Computed values

When alpha-P4S3 [Pnma] is calculated with r2SCAN0, the theoretical minimum direct band gap is 4.52 eV.
We ran AM05 on C15 Laves phase TaV2 and found that its formation energy is -0.11 eV per atom.